substrate-free HfO₂ film with a thickness of 5 cation layers, cut parallel to the (111) plane of the polar Pca21 crystal, polar axis c, with 3 H2O taken up on each face per 45 Å² cell by one-shot HSE06 on r2SCAN+rVV10 orbitals and geometries (remark: not checked against measurements) => parent-crystal ΔE vs. bulk monoclinic (P21/c) 71.9 meV per cation